First-principles data

We ran LDA on YScCu₂ (P4/mmm) and found that its DOS within ~0.2 eV of E_F is 0.675 states/eV per atom and its avg. Fermi velocity v_F is 4.299 10⁵ m/s.
We ran HISS on Rh₂In₃ (P3̄m1) (-2.4% [0001] uniaxial strain, lateral dimensions fixed) and found that its DOS within ~0.2 eV of E_F is 0.494 states/eV per atom, its strain-induced change in total energy is 8.910 meV/atom and its uniaxial normal stress (compression negative) is -6.462 GPa.
When LaNiCuSi (P6₃mc) is calculated with revTPSS, the DOS within ~0.2 eV of E_F is 0.655 states/eV per atom.
We ran LDA on beta1-Cu₃Al (under biaxial strain of -1% in the (111) plane) and found that its DOS within ~0.2 eV of E_F is 0.249 states/eV per atom, its avg. Fermi velocity v_F is 12.18 10⁵ m/s, its strain-induced change in total energy is 3.410 meV/atom and its mean biaxial stress (tension positive) is -4.887 GPa.
When Ru₂SiP (P4/mmm) is calculated with rev-vdW-DF2, the DOS within ~0.2 eV of E_F is 0.526 states/eV per atom.
We ran rMS-RPBEl on Ti2C (P-3m1) and found that its DOS within ~0.2 eV of E_F is 0.743 states/eV per atom and its avg. Fermi velocity v_F is 2.574 10⁵ m/s.
When Lu₂PtO₂ (I4/mmm) is calculated with MS2 (remark: doubtful), the DOS within ~0.2 eV of E_F is 0.035 states/eV per atom.
We ran mTASK on NbIr (Cmcm) and found that its DOS within ~0.2 eV of E_F is 0.601 states/eV per atom and its avg. Fermi velocity v_F is 4.527 10⁵ m/s.
When PtNi₅ (Cmmm) (at the lattice parameters of CoNi₅) is calculated with r2SCAN, the DOS within ~0.2 eV of E_F is 1.181 states/eV per atom, the spin polarization near the Fermi level is -73.72 % and the largest on-site spin moment is 0.802 Bohr magnetons.
When Au₅Sn (C2) is calculated with AM05, the DOS within ~0.2 eV of E_F is 0.279 states/eV per atom.
We ran HSE06 on GdSnAl₃ (I4mm) (at the lattice parameters of GdGaAl₃) and found that its DOS within ~0.2 eV of E_F is 0.327 states/eV per atom, its spin polarization near the Fermi level is 14.52 % and its largest on-site spin moment is 7.168 Bohr magnetons.
When Nb2Zr2C3 (R3m) is calculated with r²SCAN+rVV10+SOC, the DOS within ~0.2 eV of E_F is 0.410 states/eV per atom.
We ran rVV10 on Hf₂Zr₂CN₃ (Pmm2) (at the lattice parameters of Hf₂Ti₂CN₃) and found that its DOS within ~0.2 eV of E_F is 0.277 states/eV per atom.
We ran PBEsol on Pd3Zn (Pm-3m) (+1.5% biaxial strain in the (001) plane, other dimensions held) and found that its DOS within ~0.2 eV of E_F is 1.057 states/eV per atom, its avg. Fermi velocity v_F is 3.507 10⁵ m/s, its strain-induced change in total energy is 7.365 meV/atom and its mean biaxial stress (tension positive) is 5.228 GPa.
We ran OFR2 on BaCu4As2 (Cmmm) (at 10 GPa) and found that its DOS within ~0.2 eV of E_F is 0.365 states/eV per atom.
We ran LDA (VWN) on Mg₃Ir₂Ag (P4/mmm) and found that its DOS within ~0.2 eV of E_F is 0.335 states/eV per atom.